{"compound": "CdLaSn", "space_group": "P6₃/mmc", "method": "r²SCAN+SOC", "E_form [eV/atom]": -0.66}
{"compound": "SnGeC", "space_group": "P3m1", "method": "r²SCAN", "electronic density of states near the Fermi level (within about 0.4 eV) [states/eV per atom]": 0.251}
{"compound": "MoRuIrO₆", "space_group": "P3m1", "system": "under biaxial strain of -1% in the (0001) plane", "method": "HSE", "computed band gap [eV]": 0.00}
{"compound": "MnZnO₂", "space_group": "P4̄m2", "method": "r²SCAN", "mean atomic volume [A^3/atom]": 12.5}
{"compound": "B₂NP", "space_group": "P4̄m2", "system": "under biaxial strain of +1.5% in the (110) plane", "method": "r²SCAN", "remark": "without LO-TO splitting", "maximum zone-center phonon frequency (no LO-TO splitting) [cm-1]": 966}
{"compound": "ordered Sc₀.₈₇₅Al₀.₁₂₅N", "space_group": "P4/mmm", "method": "r²SCAN", "effective mass of electrons [m_0]": 0.24}
{"compound": "LiTiNO", "space_group": "P6̄m2", "method": "PET-MAD-S 1.6 (machine-learned potential)", "remark": "without LO-TO splitting", "maximum zone-center phonon frequency (no LO-TO splitting) [cm-1]": 622}
{"compound": "Hf₃Se", "space_group": "Cmcm", "system": "cell parameters taken from Ti₃Se", "method": "WC", "computed band gap [eV]": 0.00}
{"compound": "BeZnS₂", "space_group": "R3m", "system": "under biaxial strain of +1.6% in the (0001) plane", "method": "PBEsol+D3", "computed band gap [eV]": 2.89}
{"compound": "IrPt₂Al₃", "space_group": "Cmmm", "system": "cell parameters taken from IrCu₂Al₃", "method": "r²SCAN", "electronic density of states near the Fermi level (within about 0.2 eV) [states/eV per atom]": 0.417, "ħω_p (directional average) [eV]": 6.209, "⟨ρλ⟩ (orientational average) [10⁻¹⁶ Ω m²]": 9.820}
{"compound": "Bi₄Sb₂S₃", "space_group": "P3̄m1", "system": "under biaxial strain of +0.75% in the (0001) plane", "method": "rVV10", "strain energy [meV per atom]": 0.909, "mean in-plane stress σ∥ (positive = tensile) [GPa]": 0.640}
{"compound": "SrIn₂PbCl₆", "space_group": "R3", "method": "DD-r²SCANH", "computed direct gap Eg,dir [eV]": 5.281}
{"compound": "Cs₂MoOCl₅", "space_group": "I4mm", "method": "HSE", "E_form [eV/atom]": -1.74}
{"compound": "CsK₂Br₃", "space_group": "Immm", "method": "rev-vdW-DF2", "E_form [eV/atom]": -2.00}
{"compound": "Sr₃LaY₃O₉", "space_group": "R3", "method": "MACE-MPA-0+D3(BJ) (machine-learned potential)", "incompressibility [GPa]": 107}
{"compound": "Sr2ZrAlO6", "space_group": "Fm-3m", "method": "r²SCAN", "density ρ [g/cm3]": 5.185, "mean nearest-neighbour distance [Å]": 2.094, "lattice constant a [Å]": 7.931, "average distance from the Zr site to its 6 nearest neighbors [Å]": 2.071}
{"compound": "SnSi3", "space_group": "P-4m2", "system": "+1.5% uniaxial strain along [100]", "method": "PET-MAD-S 1.6 (machine-learned potential)", "strain energy [meV per atom]": 1.586, "uniaxial stress (tension positive) [GPa]": 1.516}
{"compound": "Pt", "space_group": "Fm-3m", "system": "+1% uniaxial strain along [001]", "method": "HSE", "computed band gap [eV]": 0.00, "lab value": "unstrained Pt (Fm-3m): band gap = 0 eV (a metal, no gap)"}
{"compound": "Ag₃H₂F", "space_group": "I4/mmm", "method": "vdW-DF", "lowest zone-center optical phonon frequency (negative if imaginary) [cm-1]": -197.6}
{"compound": "CuScSe2", "space_group": "P4/mmm", "method": "RPA@r²SCAN", "remark": "doubtful: it includes the strain energy of another functional's geometry", "E_form [eV/atom]": -1.10}
{"compound": "BeZnTeSe", "space_group": "Cc", "method": "GGA-PBEsol", "ε∞ (isotropic average)": 7.625, "orientationally averaged refractive index in the long-wavelength limit": 2.761}
{"compound": "BaIrGe", "space_group": "P4/nmm", "system": "under biaxial strain of +3% in the (001) plane", "method": "r²SCAN", "remark": "doubtful: it relaxed to a cell whose proportions differ from the given one's by over 8%; without LO-TO splitting", "maximum zone-center phonon frequency (no LO-TO splitting) [cm-1]": 221}
{"compound": "Ca₄Pd", "space_group": "Pm3̄m", "method": "DFT-LDA", "computed band gap [eV]": 0.00}
{"compound": "ordered Bi₂S₂.₅Te₀.₅", "space_group": "C2/m", "method": "GGA-PBEsol", "incompressibility [GPa]": 22}